Calculated properties

r2SCAN gives MnVF4 in Cmmm a magnetisation μ0M in r2SCAN of 0.30 T.